| compound | space group | case | theory | remark | result |
|---|---|---|---|---|---|
| amorphous InGaZnO4 | - | O atom (bonded to 1 In and 3 Zn; 3.43 Å from the defect) at an O vacancy (charge +2; the missing O was bonded to 3 In and 1 Zn; nearest metals In at 2.2 Å, Zn at 2.3 Å, In at 2.4 Å, In at 2.6 Å and Ga at 3.1 Å) | LAK on r2SCAN geometries | such values missed their lab check; a learned potential made the glass | ¹⁷O C_Q -1.36 MHz |
| gaseous Mo(C2H4)(CO)5⁻ | - | doublet, in loosely held pieces, anion of: pentacarbonyl(ethylene)molybdenum | ωB97X-D3(BJ) | - | Mo-C distance (min.) 1.936 angstrom |
| WF6-adsorbed hydroxylated m-HfO2 (001) surface, 7.6 bridging OH groups/nm² | - | coverage 0.95 × 10¹⁴ cm⁻², molecular state | RPBE-D3//r2SCAN+rVV10 | not checked against measurements | E_slab+ads − E_slab − E_ads,free -0.71 eV |
| a 3-atom Ag cluster on monolayer 1T-HfS2 | - | lowest form found, unreacted with the surface | DFT (PBEsol) | the same calculation in r2SCAN+rVV10 missed its lab check | −E_form per atom of the adsorbed cluster, relative to isolated adatoms (positive = stable) 0.25 eV; adatom detachment energy (one atom, final state an isolated adatom) 1.01 eV; E_f/atom, referenced to the bulk metal 1.14 eV; average energy per atom needed to remove all atoms of the cluster from the surface to vacuum as free atoms 1.94 eV |
| the gas-phase reaction BMe2(NMe2) → BHMe2 + MeN=CH2 | - | - | transition-state theory on CCSD(T)//PBE0-D3(BJ) | not checked against measurements | lg(k∞/s⁻¹) at T = 200 °C -14.5; lg(k∞/s⁻¹) at T = 300 °C -9.6; lg(k∞/s⁻¹) at T = 400 °C -6.2 |
| c-C5H6 adsorbate on the (111) facet of Rh | - | - | RPBE//rev-vdW-DF2 | the same calculation in rev-vdW-DF2 missed its lab check | chemisorption or physisorption energy (negative if bound) -0.80 eV; formation energy (reference species: CH4(g), H2(g)) 5.70 eV |
| atomic bromine adsorbed as a layer on Mo(111) | - | supercell area of 1.2 nm² | RPBE//rev-vdW-DF2 | - | average formation energy per adsorbate with respect to Br2 gas, 10.0 adsorbates/nm² -1.58 eV |
| gaseous PtH | - | name: platinum monohydride | ωB97X-D3(BJ) | - | E_ZPE 0.147 eV; harmonic wavenumber (ω_e) 2370 cm⁻¹ |
| atomic N adsorbed on bare bixbyite In2O3(111) | - | coverage 0.56 per nm² | r2SCAN+rVV10 | the gap nearly closes, so it's sensitive to the cell and method; a bond of the surface opens | net charge of the adsorbed species by Bader partitioning -0.13 e; ΔE_vac on adsorption -0.22 eV; modulus of the adsorbate's Hirshfeld-projected spin magnetic moment 1.07 μB |
| Si(100)-(2×1), with one Cl on each dimer atom | - | N atom (in C8H24N4Zr; bonded to 2 C and Zr; one of 3 alike) of reacted Zr(NMe2)4 (split into C6H18ClN3Zr (with Cl from the slab, with no bond to the surface) and C2H6N (on Si)), coverage 0.85 per nm² | r2SCAN ΔSCF on r2SCAN+rVV10 geometries | not checked against measurements; other products may be lower | N 1s XPS chemical shift referenced to nitrogen bonded to 2 C and Zr in gaseous tetrakis(dimethylamido)zirconium(IV) 0.15 eV; ΔE_initial(N 1s) relative to N bonded to 2 C and Zr in Zr(NMe₂)₄(g) 1.28 eV; final-state (screening) part of the N 1s shift (relative to N bonded to 2 C and Zr in gaseous Zr(NMe2)4) -1.13 eV |
| the gas-phase dissociation SiCl2(NHMe2) → SiCl2 + HNMe2 | - | - | B2GP-PLYP-D3(BJ)//ωB97X-D3(BJ) | not checked against measurements | 0 K bond dissociation energy 1.22 eV |
| monoclinic zirconium dioxide | - | migration of the Si interstitial, path: the lowest for long-range travel within one plane, charge +4 | DFT (r2SCAN) | not checked against measurements | E_m(ΔV/V_0 = -1.5%, hydrostatic strain) 2.107 eV; E_m(ΔV/V_0 = +1.5%, hydrostatic strain) 2.353 eV; activation energy for migration under -2% biaxial strain in the (001) plane 2.389 eV; activation energy for migration under +2% biaxial strain in the (001) plane 2.051 eV; migration barrier E_m, uniaxially stressed along [100] to -1% strain 2.080 eV; migration barrier E_m, uniaxially stressed along [100] to +1% strain 2.395 eV |
| CH3CH(CH3)NCHCH3 adsorbed on Al-terminated θ-CuAl2(001) | - | - | rev-vdW-DF2 | - | shortest C–Al bond length between adsorbate and surface 2.04 angstrom; shortest N–Al bond length between adsorbate and surface 1.99 angstrom; maximum C-C bond length within the adsorbate 1.53 angstrom; internal C-N bond length of the adsorbate 1.51 angstrom |
| thermal atomic layer deposition of TaSi2 from TaCl5, followed by SiCl4 and then H2, on the Si-terminated TaSi2(10-12) surface | - | doses: 10 Pa for 2 s then 100 Pa for 10 s then 100 Pa for 10 s, with 5 s purges | a mean-field microkinetic model on r2SCAN+rVV10//rev-vdW-DF2 (worse than guessing on published processes) | this model missed its lab check; some by-products' volatility is assumed; no growth of TaSi2; that may be false, as this functional puts deposition too far uphill; not yet steady | net Si atom uptake per ALD cycle at 100 °C 0.00 atoms/nm²; net Ta atom uptake per ALD cycle at 100 °C 0.00 atoms/nm²; net Si atom uptake per ALD cycle at 200 °C 0.00 atoms/nm²; net Ta atom uptake per ALD cycle at 200 °C 0.00 atoms/nm² |
| self-trapped holes (a peroxide at charge +2) in amorphous In-Ga-Zn oxide (In:Ga:Zn = 1:4:1) | - | on atoms within a few Å of an O site at the top of the valence band, originally bonded to Ga at 1.80 Å, In at 2.07 Å, Zn at 2.09 Å, Fermi level at the conduction band minimum, against the perfect film | DFT (r2SCAN) | a learned potential made the glass; not checked against measurements, and a related check on crystals missed; one site in one model; includes a lasting rearrangement of the glass | formation energy of the defect in the +2 charge state 3.35 eV |
| V atom substituting for Mo in a free-standing 2H-MoS2 monolayer at +4% biaxial strain | - | - | hybrid DFT (HSE06) | depends on the cell's size; the carrier is lower when delocalised; such values missed their lab check | E(+1/0) - E_VBM -0.30 eV; E_CBM - E(+1/0) 1.59 eV; ε(+1/0) − E_vac -6.46 eV |
| Al(CH3CH(CH2)CH3)F2 adsorbate on CoAl(110) with mixed Al/Co termination | - | - | detailed balance with unit sticking on r2SCAN+rVV10//rev-vdW-DF2 | the same calculation in rev-vdW-DF2 missed its lab check on binding energies; the slab's lower magnetic state isn't used | log10 of the desorption rate constant in s⁻¹ at 200 °C -3.3; log10 of the desorption rate constant in s⁻¹ at 300 °C 0.5; log10 of the desorption rate constant in s⁻¹ at 400 °C 3.1 |
| gas-phase dissociative ionization e⁻ + Ta(NtBu)(NMe2) → Ta(NMe2) + NtBu⁺ (rearranged) + 2 e⁻ | - | - | ωB97M-V//ωB97X-D3(BJ) | not checked against measurements | thermochemical threshold E_th(0 K) 11.77 eV |
| gas-phase dissociative electron attachment e⁻ + Rh(acac)(C2H4) → Rh(C2H4) + acac⁻ | - | acac: acetylacetonato | ωB97M-V//ωB97X-D3(BJ) | not checked against measurements | thermochemical threshold E_th(0 K) 0.66 eV |
| reaction CH* → C* + H* on Si-terminated tetragonal WSi2(112) | - | - | optB88-vdW//rev-vdW-DF2 | the same calculation in rev-vdW-DF2 missed its lab check; the surface itself rearranges | activation energy from the adsorbed reactant 1.91 eV |
| C2 adsorbed on Ru(0001) with an O precoverage of 7.9 nm⁻² | - | supercell area of 1.02 nm² | rev-vdW-DF2 | the layer rearranges into a higher form than its reference, and a lower one may exist | shortest C–Ru bond length between adsorbate and surface 2.03 angstrom; C–C bond length in the adsorbate 1.34 angstrom |
| V_O–H complex near the a-Al2O3/a-InGa3Zn2O8 interface | - | distance from interface 1 into the amorphous InGa3Zn2O8: 0.3 Å | TASK | one site in one model; the glass itself may hold the carrier; the passivant doesn't stay bonded at the defect; includes a wider rearrangement of the stack; its depth differs with its charge; the same calculation in HSE06 missed its lab check | trap energy E_T − E_V for the +3/+1 transition, with respect to the a-InGa3Zn2O8 valence band 1.77 eV |
| amorphous SiO2 with 4.1 OH per nm² | - | reaction O-H* + O-Co(C5H5)* → (O)2Co* + CpH (later ligand exchange; following O-H* + CoCp2 → O-Co(C5H5)* + CpH; the grafted Co is bonded to one O and one OH of the surface), 1.45 nm² cell | r2SCAN+rVV10 | one patch of a glass that a learned potential made | ΔE_ZPE of activation -0.15 eV; change in the reaction energy on including ZPE, with the products fully separated -0.06 eV |
| bare RuAl(110) surface | - | C atom (bonded to 3 H and N; one of 4 alike) of intact adsorbed SiH2(NMe2)2, surface concentration Γ = 1.00 nm⁻² | r2SCAN ΔSCF on r2SCAN+rVV10 geometries | not checked against measurements; at best metastable, as a reacted form is lower | core-level C 1s binding-energy shift (relative to C bonded to 3 H and N in gaseous SiH2(NMe2)2, after adding the adsorbate-free surface's work function) -1.39 eV; initial-state part of the C 1s shift (relative to C bonded to 3 H and N in gaseous SiH2(NMe2)2, after adding the adsorbate-free surface's work function) 0.88 eV; final-state (screening) part of the C 1s shift (relative to C bonded to 3 H and N in gaseous SiH2(NMe2)2, after adding the adsorbate-free surface's work function) -2.27 eV |
| a vacancy of Se in free-standing monolayer MoSSe (Janus 2H) | - | - | r2SCAN+rVV10 | the carrier is lower when delocalised; such values missed their lab check | E(+1/0) - E_VBM -0.42 eV; E_CBM - E(+1/0) 2.09 eV; ε(+1/0) − E_vac -6.30 eV |
| Si-terminated fluorite NiSi2(111) under a thin melt-quenched TiN layer | - | layer of 44 atoms per nm², mean of 2 samples, cut with its top layer 0.78 Å above the next (Ni) layer, 151 Å² surface cell | DFT (r2SCAN) | a learned potential made the layer | mean length of the Ni–Ti bonds joining the added atoms to the substrate 2.85 angstrom; mean length of the Si–N bonds joining the added atoms to the substrate 1.80 angstrom; mean length of the Si–Ti bonds joining the added atoms to the substrate 2.73 angstrom |
| aqueous cleavage of the In-N bond of [In(OH)3-NH2]⁻ (a cluster model of InN in an alkali) by acid hydrolysis with H3O⁺ | - | explicit solvation by 3 extra waters, 1 molar etchant, hydrolytic mechanism | ωB97M-V/SMD//B3LYP-D4 | this method missed its lab check; includes the metal's uptake of water; the metal may hold too few waters | ΔG of the reactant complex vs. separated reactants (25 °C) -115.3 kJ mol⁻¹; ΔG‡ (In–N cleavage, 25 °C, vs. separated reactants) -70.3 kJ mol⁻¹; product-complex free energy at 25 °C, referenced to the free reactants -94.9 kJ mol⁻¹ |
| β-silicon nitride | - | Pd_{Si} center, spin-polarized, total moment 2 μB at charge state 0 and 3 μB at charge state -1 | hybrid DFT (HSE06) | the spin is unsure; a lower electronic state was found; such energies were too low in their lab check | vertical optical emission energy, conduction band to defect, charge 0 before capture 3.53 eV; vertical optical ionization energy, electron to the conduction band, initial charge state -1 4.97 eV; vertical optical emission energy, defect to valence band, charge -1 before capture 0.80 eV; vertical optical ionization energy, hole to the valence band, initial charge state 0 2.24 eV |
| gaseous AlH(AsH3) | - | name: (arsine)hydridoaluminium | r2SCAN-D4//ωB97X-D3(BJ) | not checked against measurements; the neutral has a lower form | IE_v 7.22 eV; AIE 6.83 eV; VEA 0.46 eV; adiabatic electron affinity EA_ad (anion undergoes rearrangement) 2.46 eV |
| interstitial Ga atom in organosilicate glass (SiCOH) with one methyl per three Si atoms | - | total charge +1, sample mean over the set of cells | DFT (r2SCAN) | the glass is a bond-switching model | Bader net charge q_B of Ga at the top of the migration barrier 0.86 e; saddle-point net spin moment for migration 0 μB; shortest interatomic distance to Ga at the migration transition state 2.44 angstrom; host strain energy at the saddle point of the hop 0.45 eV |
| clean AlAs(110) | - | gain peak (mostly the umbrella of CH3 bonded to C; the higher in wavenumber of 2 such) in the infrared difference spectrum (after less before, reacting groups only, field normal to the surface, 20 cm-1 line width) of the step AsH2C(CH3)3(g) → AsHC(CH3)3* + H* (at two bonded surface atoms (bare Al and bare As)), 1.4 nm² surface cell | r2SCAN+rVV10 | not checked against measurements; the product may have lower forms | IR intensity gain per cell, expressed as a single line of equal peak height 1.1 km/mol |
| ZrCo2Si2 | No. 139 | cell and coordinates from the r²SCAN meta-GGA | r2SCAN + SOC + Boltzmann transport with a constant mean free path | the same calculation in r2SCAN missed its lab check | apparent carrier density 1/(e·abs(⟨R_H⟩)) at 295 K 23.2 ×10²² cm⁻³; μ_H/λ at 295 K (mean free path λ in nm) 0.208 cm² V⁻¹ s⁻¹ |